Computed values

## amorphous HfO2 with 6.7 OH per nm², reaction O-H* + Mo(NMe2)4 → O-Mo(NMe2)3* + HNMe2 (Mo(NMe2)4 = tetrakis(dimethylamido)molybdenum), 1.19 nm² cell
r2SCAN+rVV10 results
remark: not checked against measurements; one patch of a glass that a learned potential made
reaction energy including product desorption, relative to the separated reactants: -1.41 eV

## bare ruthenium(0001), reaction HfCl4 → HfCl3* + Cl* at a full inhibitor layer of 1,3-diisopropylimidazol-2-ylidene (bound by IiPr → C9H15N2* + ½ H2; 1.9 per nm²), surface cell area 1.57 nm², p = 10 Pa
transition-state theory on optB88-vdW//r2SCAN+rVV10 results
remark: not checked against measurements; an unconfirmed saddle; the inhibitors move aside, over an unknown barrier; with estimated vibrations
log₁₀ of the net reaction rate per surface site (s⁻¹) at 150 °C, side reactions ignored: -13.1
log₁₀ of the net reaction rate per surface site (s⁻¹) at 250 °C, side reactions ignored: -10.7
log₁₀ of the net reaction rate per surface site (s⁻¹) at 350 °C, side reactions ignored: -9.5

## amorphous SiO<sub>2</sub> with 4.1 OH per 100 Å² of surface, reaction O-H* + HfCp(NMe2)3 → O-Hf(C5H5)(NMe2)2* + HNMe2 (HfCp(NMe2)3 = (cyclopentadienyl)tris(dimethylamido)hafnium) at a full inhibitor layer of (dimethylamino)dimethyl(octyl)silane (bound by SiMe2(nOct)(NMe2) + H* → SiC10H23* + C2H7N; 2.8 per nm²), less one molecule per cell,, 1.45 nm² supercell
rev-vdW-DF2//r2SCAN+rVV10 results
remark: not checked against measurements; one patch of a glass that a learned potential made; the reference layer relaxed to a lower form; the slab has a lower form
ΔE<sub>r</sub> for forming the adsorbed products from the non-interacting reactants: -0.28 eV

## bare copper(111), bis(ethylbenzene)molybdenum adsorbed, 1.48 nm² supercell
transition-state theory on rev-vdW-DF2//r2SCAN+rVV10 results
remark: this method missed its lab check on desorption; a structure isn't fully relaxed; crowded by its periodic images; the adsorbed molecule is an ion
k<sub>B</sub> T² d ln k<sub>des</sub>/dT for molecular desorption at 250 °C: 1.25 eV
log10[k<sub>des</sub>,mol (s⁻¹)] at 150 °C: 2.7
log10[k<sub>des</sub>,mol (s⁻¹)] at 250 °C: 5.6
log10[k<sub>des</sub>,mol (s⁻¹)] at 350 °C: 7.5
log10[k<sub>des</sub>,mol (s⁻¹)] at 450 °C: 8.8

## TiN(111) with a full monolayer of O at the next-layer N lattice sites and 1/3 ML H bonded to O, reaction O-H* + Ru(cymene)(chd) → O-Ru(cymene)(chd·H)* (Ru(cymene)(chd) = (1,3-cyclohexadiene)(p-cymene)ruthenium), surface cell area 0.93 nm², p = 10 Pa
transition-state theory on rev-vdW-DF2//r2SCAN+rVV10 results
remark: this method missed its lab check on sticking probabilities; a higher saddle may lie on the way; crowded by its periodic images
Arrhenius activation energy for reaction from the adsorbed state (250 °C): 1.18 eV
log10 k<sub>fwd</sub> (k<sub>fwd</sub> in s⁻¹, adsorbed reactant) at 250 °C: 1.7
log10(k<sub>rev</sub>/s⁻¹) at 250 °C: 8.9
base-10 logarithm of the per-site forward rate in s⁻¹ at 250 °C, assuming no reverse reaction: -2.3

## W(110)-(2×1)-O (0.5 ML, threefold hollow sites), reaction MoCl5 → MoCl4* + Cl* at a full inhibitor layer of butanethiol (bound by BuSH → C4H9S* + ½ H2; 5.3 per nm²), 1.70 nm² supercell
optB88-vdW//r2SCAN+rVV10 results
remark: not checked against measurements; a product has no bond to the surface, and might desorb; includes a rearrangement of the surface; the inhibitors move aside, over an unknown barrier
ΔE<sub>r</sub> for forming the adsorbed products from the non-interacting reactants: -0.57 eV